Task: estimate the r2SCAN-D4//PBE0-D3(BJ) result for the gas-phase reaction In(NiPr2)3 → In(NHiPr)(NiPr2)2 + propene (remark: not checked against measurements).
Answer: one-step enthalpy of the transition state relative to the reactants at 298 K 229.2 kJ/mol

Q: What does r2SCAN + T-matrix and Boltzmann transport give for the point defect Zn_Si in zinc-blende Ge0.5Si0.5 (modeled as ordered, q = -2 defects at 1E20/cm³, no phonon scattering by electrons or holes) (remark: this method missed its lab check on dopants that give free carriers; the real, disordered material conducts heat much less well)?
A: The average phonon-defect relaxation rate 1/τ at 0.5 THz, mass mismatch only is 0.0026 ns⁻¹, the average phonon-defect relaxation rate 1/τ at 1 THz, mass mismatch only is 0.046 ns⁻¹, the average phonon-defect relaxation rate 1/τ at 1.5 THz, mass mismatch only is 0.29 ns⁻¹, the average phonon-defect relaxation rate 1/τ at 2 THz, mass mismatch only is 1.5 ns⁻¹, the average phonon-defect relaxation rate 1/τ at 3 THz, mass mismatch only is 16 ns⁻¹ and the average phonon-defect relaxation rate 1/τ at 4 THz, mass mismatch only is 8.5 ns⁻¹.

Q: What does r2SCAN+rVV10 give for pseudomorphic Ta/Mg(0001) (3-ML overlayer)?
A: The E_vac − EF is 4.44 eV, the d_min between first-ML atoms and substrate Mg is 3.05 Å, the surface-layer spin moment per atom, magnitude, from Hirshfeld analysis is 0.76 Bohr magnetons and the first moment of the top layer's d-projected DOS relative to EF is 1.19 eV.

Q: What does ωB97M-V//r2SCAN+rVV10 give for the reaction In(OCH3)3* → In vacancy + In(OCH3)3(g) at a top In atom (originally bonded to 3 O and 3 F) on surface-fluorinated bixbyite In2O3(111) (F coverage: 3.4 atoms/nm²) (cell area 1.78 nm²) (remark: not checked against measurements)?
A: The energy cost of releasing the etch product from the surface into the gas phase is 7.48 eV.

Q: What does r2SCAN+rVV10 give for a free-standing (011) film of 8 cation layers cut from monoclinic (P21/c) Hf0.5Zr0.5O2 (Hf and Zr in alternate planes, with 4 H2O taken up on each face per 38 Å² cell) (remark: not checked against measurements; some molecules are loosely bound and turn easily; sensitive to the arrangement of H)?
A: The avg. bond length of OH bound to 3 cations (higher-E_vac face) is 2.26 Å, the atoms-in-molecules (AIM) charge averaged over OH species bonded to 3 cations on the face with the higher-lying vacuum level is -0.69 e, the mean Bader charge of H2O bound to no cations (at the face with the higher vacuum level) is -0.03 e, the average bond length d of H2O with 1 cation neighbor on the higher-vacuum-level side is 2.32 Å and the average net Bader charge of H2O with 1 cation neighbor at the higher-vacuum-level surface is -0.01 e.

Q: What does B2GP-PLYP-D3(BJ)//ωB97X-D3(BJ) give for the gas-phase ion-pair formation e⁻ + SiMe(NH2) → SiMe⁺ + NH2⁻ + e⁻ (remark: not checked against measurements)?
A: The thermochemical threshold Eth(0 K) is 10.77 eV.

Task: estimate the r2SCAN + SOC + Boltzmann transport with a constant mean free path result for orthorhombic CoW3B3 [Cmcm, orthorhombic] (r2SCAN-relaxed structure, a < b < c) (remark: the same calculation in r2SCAN missed its lab check; the mean Hall coefficient's sign depends on the scattering that is assumed).
Answer: Hall carrier density at 295 K from the absolute value of the average Hall coefficient 1.68 ×10²² cm⁻³ and Hall mobility at 295 K normalized to a 1 nm mean free path 1.62 cm² V⁻¹ s⁻¹

Q: What does rev-vdW-DF2//r2SCAN+rVV10 give for the removal of one surface atom as H2O(g) on hydroxylated monoclinic HfO2(001), with 7.6 bridging OH per nm², after adsorbing 1.9 HF per nm² (1.05 nm² cell) (remark: not checked against measurements; an upper bound)?
A: The lowest-energy removal cost among the sites examined, any ligands taken off the surface is 1.18 eV.

Q: What does HSE06 give for Na adatom on free-standing monolayer 2H-MoS2 (remark: depends on the cell's size; not checked against measurements)?
A: The zero-charge defect formation energy, bcc sodium metal reservoir is -0.18 eV.

Q: What does PBEsol give for a single Cu adatom at a close-packed step on Cu(100) with Ru in every other edge site (remark: the same calculation in r2SCAN+rVV10 missed its lab check on barriers; the added element's arrangement is assumed)?
A: The energy barrier for adatom hops across the upper terrace is 0.640 eV, the migration barrier along the step bottom, by hopping is 0.337 eV, the activation energy for hopping down over the step edge, starting at the upper edge is 0.764 eV, the Ehrlich–Schwoebel barrier for hopping (step-descent saddle energy minus terrace saddle energy) is -0.085 eV, the exchange barrier for interlayer transport down the step, measured from the upper-edge site is 0.453 eV and the Ehrlich–Schwoebel barrier for exchange (step-descent saddle energy minus terrace saddle energy) is -0.395 eV.

Q: What does HSE06 give for interstitial H at the interface between SiO2 and Si0.75Ge0.25(110) strained to the Si lattice (0.6 Å into the Si0.75Ge0.25 from interface 2, bonded to 1 O at charge +1, bonded to 1 Si at charge -1) (remark: one site in one model; one charge is only metastable; its depth differs with its charge; this method missed its lab check; includes rebonding)?
A: The ε_vert(0→+1) − E_VBM(Si0.75Ge0.25) is -0.23 eV, the relaxation energy after the vertical transition from charge 0 to +1 is 1.14 eV and the ΔQ = (Σ mi ΔR_i²)^½ between charge states +1 and 0 is 6.5 amu^½ Å.

Task: estimate the LAK with a full core hole on r2SCAN geometries result for an O atom (neighbours In at 2.06 Å (which has 5 O), In at 2.06 Å (5 O), In at 2.11 Å (5 O)) in amorphous In-Ga-Zn oxide (In:Ga:Zn = 1:2:1) (defect-free, quenched sample 1, 1 eV broadening, energy scale calibrated to ZnO's measured peak) (remark: not checked against measurements; a learned potential made the glass).
Answer: O K-edge σ_abs at peak 1 of 5 1.23 Mb, O K-edge absorption cross section at the 2nd of 5 peaks 0.60 Mb, maximum cross-section of the 3rd of 5 peaks in the O K-edge absorption spectrum 0.56 Mb, absolute height of the 4th of 5 oxygen K-edge XAS peaks 0.56 Mb and absolute height of the 5th of 5 oxygen K-edge XAS peaks 0.55 Mb

Task: estimate the rev-vdW-DF2 result for RuO4 adsorbed on Ru(10-15) (remark: this method missed its lab check).
Answer: ΔE_ads (negative for stable adsorption) -6.56 eV and E_form (ref. Ru(s), H2O(g), H2(g)) -0.15 eV

Task: estimate the CCSD(T)//PBE0-D3(BJ) result for the gas-phase reaction InH2Et → InH3 + C2H4 (remark: not checked against measurements).
Answer: one-step enthalpy of the transition state relative to the reactants at 298 K 145.8 kJ/mol

Q: What does PBEsol give for the hcp Ru(0001) / ~20 Å melt-quenched TaN / hcp Ru(0001) junction (lowest total energy among 3 small samples, stack order bottom → top, close-packed rows aligned parallel) (remark: the same calculation in r2SCAN missed its lab check; a learned potential made the glass)?
A: The unrelaxed work of separation at the weakest rigid cut is 4.27 J m⁻², the work of separation with relaxation, at the weakest rigid cut is 2.20 J m⁻², the unrelaxed work of separation of the lower Ru/TaN interface is 4.86 J m⁻² and the rigid work of separation between the TaN and the upper Ru is 5.30 J m⁻².

Task: estimate the r²SCAN result for tetragonal (P42/nmc) ZrO2 with Ge on 6.25% of the cation sites (stress-free, one quasi-random Zr30Ge2O64 cell) (remark: not checked against measurements).
Answer: min(apc, bpc, cpc) 5.081 Å, median of the three pseudocubic lattice parameters 5.083 Å and length of the longest pseudocubic cell edge 5.231 Å

Task: estimate the binary-encounter-Bethe (BEB) theory on Hartree-Fock orbitals with an ωB97M-V threshold result for gaseous Mo(EtCp) (name: (ethylcyclopentadienyl)molybdenum) (remark: not checked against measurements; Hartree-Fock's electronic state may differ from DFT's).
Answer: electron-impact TICS at 50 eV 20.8 Å², electron-impact TICS at 70 eV 21.6 Å², electron-impact TICS at 100 eV 20.8 Å², electron-impact TICS at 200 eV 16.4 Å², electron-impact TICS at 500 eV 9.55 Å² and electron-impact TICS at 1000 eV 5.78 Å²

Task: estimate the r2SCAN-D4/SMD//B3LYP-D4 result for the reaction CH3C(O)OOH + SiF2(OH)(SiH3) → CH3COOH + SiF2(OH)(OSiH3) in aqueous solution (1 mol dm⁻³ in pure water, undissociated forms, no explicit solvent) (remark: checked against only a few measurements).
Answer: ΔG_rxn at 25 °C -524.1 kJ/mol

Q: What does r2SCAN+rVV10//rev-vdW-DF2 give for CH2CCH2 on Si-terminated tetragonal WSi2(112) (remark: the same calculation in rev-vdW-DF2 missed its lab check)?
A: The ΔE_ads (negative for stable adsorption) is -2.21 eV and the formation energy relative to CH4(g) and H2(g) is 2.99 eV.

Task: estimate the ωB97M-V//PBE0-D3(BJ) result for the gas-phase reaction SiH3N(C(CH3)(NCH(CH3)2))(CH(CH3)2) → CH3CH(CH3)NC(CH3)NC(CH3)CH3 + SiH4 (remark: not checked against measurements).
Answer: ΔH_rxn at 298 K 133.1 kJ/mol

Q: What does r²SCAN give for S substituting for Si at the coincidence interface of tetragonal MoSi2(110) with Ti(0001) (one solute atom per 0.71 nm², matched at 4:9 surface cells, rotated by 0.1°, Ti strained by 2.8% and 2.5%) (remark: this method missed its lab check; an idealized interface, with no sites tried inside the Ti; a lower structure may exist; a lower, rearranged form isn't counted; the conductor would break within itself first)?
A: The Rice-Wang embrittlement energy per solute atom, signed negative for embrittlers and positive for cohesion enhancers, solute ending up on the Ti fracture surface is -2.48 eV and the change in the Griffith work of interfacial separation due to the solute (solute on the Ti fracture surface) is -0.56 J m⁻².

Q: What does binary-encounter-Bethe (BEB) theory on Hartree-Fock orbitals with an ωB97M-V threshold give for gaseous TiCpBr2 (name: dibromo(cyclopentadienyl)titanium) (remark: not checked against measurements; Hartree-Fock's electronic state may differ from DFT's)?
A: The total electron-impact ionization cross section at the peak is 21.5 Å² and the energy of the electron-impact ionisation cross-section maximum is 68 eV.

Task: estimate the RPBE on r2SCAN+rVV10 geometries result for isolated Ag atom on a suspended pristine 1T-HfSe2 monolayer (remark: the same calculation in r2SCAN+rVV10 missed its lab check).
Answer: adsorption energy at the most stable site, relative to the isolated atom (positive = bound) 0.74 eV

Task: estimate the r²SCAN result for Cr on Ga's site in zinc-blende GaAs [F-43m].
Answer: distance between Cr and its nearest neighbor As in the +1 charge state 2.43 Å, Δr(Cr) from the lattice site, q = +1 0.09 Å, distance between Cr and its nearest neighbor As in the 0 charge state 2.44 Å, Δr(Cr) from the lattice site, q = 0 0.04 Å, distance between Cr and its nearest neighbor As in the -1 charge state 2.45 Å and Δr(Cr) from the lattice site, q = -1 0.02 Å

Q: What does rev-vdW-DF2//r2SCAN+rVV10 give for the etch step (*Si)SiCl3 → *SiCl + SiCl2(g) (SiCl2 leaving; once the site has reacted with 2 HCl) on Si(100)-(2×1), with one H on each dimer atom (1.18 nm² cell) (remark: r2SCAN+rVV10 missed its lab check on barriers)?
A: The ΔE‡ is 1.43 eV, the reverse activation barrier relative to the adsorbed products is 0.20 eV and the highest overall barrier between any state and a later state, with the desorption step counted is 1.60 eV.

Task: estimate the ωB97M-V//ωB97X-D3(BJ) result for the gas-phase dissociative ionization e⁻ + SnEtCl2 → SnEtCl⁺ + Cl + 2 e⁻ (remark: not checked against measurements).
Answer: thermochemical threshold Eth(0 K) 10.75 eV

Q: What does ωB97M-V//ωB97X-D3(BJ) give for the pre-reaction complex of the gas-phase ligand exchange WBr5 + BH3 → WHBr4 + BH2Br (doublet state) (remark: not checked against measurements; strong spin-orbit coupling is left out)?
A: The H(298 K) − ΣH(free reactants, 298 K) is -27.6 kJ/mol.

Q: What does ωB97M-V without VV10//ωB97X-D3(BJ) give for gaseous NiCl2(cod) (name: dichloro(1,5-cyclooctadiene)nickel)?
A: The net dipole moment is 7.19 D.

Task: estimate the LAK ΔSCF on r2SCAN geometries result for a Ta atom (bonded to 5 N at 2.16 to 2.30 Å, 1 O at 2.20 Å and 2 Ta at 2.71 to 2.80 Å; in the electrode's outer plane) in a stack of TaN(001)/amorphous HfO2/TaN(001) (remark: atoms' shifts narrowly missed their lab check; one small model of the interface).
Answer: ΔEB(Ta 4f) relative to TaF5 vapor (solid referred to the Fermi level, vapor to the vacuum level) -11.82 eV and Ta 4f chemical shift from the mean binding energy in the electrode interior -0.16 eV

Q: What does r2SCAN + T-matrix and Boltzmann transport give for the point defect Fe_In in zinc-blende InAs (charge q = 0, 2S = 5, n_def = 1×10²⁰ cm⁻³) (remark: this method missed its lab check; leaves out scattering by the defect's spin or reorientation; the host's gap nearly or wholly closes in this functional)?
A: The average defect scattering rate of 0.5 THz phonons from the force-constant difference alone is 0.031 ns⁻¹, the average defect scattering rate of 1 THz phonons from the force-constant difference alone is 0.89 ns⁻¹, the average defect scattering rate of 1.5 THz phonons from the force-constant difference alone is 12 ns⁻¹ and the average defect scattering rate of 2 THz phonons from the force-constant difference alone is 33 ns⁻¹.

Task: estimate the HSE06//r2SCAN+rVV10 result for the unmodified α-Al2O3(0001) surface (cell area 1.37 nm²).
Answer: Ev of the slab's upper half relative to E_vac -7.37 eV and lowest empty level of the top half of the slab, measured from vacuum -1.19 eV

Q: What does scalar-relativistic MP2 give for a pair of neutral Ne and La atoms in vacuum (state: lowest found, energy reference: free atoms) (remark: not checked against measurements)?
A: The potential energy of interaction with the atoms 0.2 Å apart is 9911.5 eV, the potential energy of interaction with the atoms 0.25 Å apart is 6097.9 eV, the potential energy of interaction with the atoms 0.3 Å apart is 4044.7 eV, the potential energy of interaction with the atoms 0.35 Å apart is 2804.8 eV, the potential energy of interaction with the atoms 0.4 Å apart is 1980.3 eV and the potential energy of interaction with the atoms 0.45 Å apart is 1427.9 eV.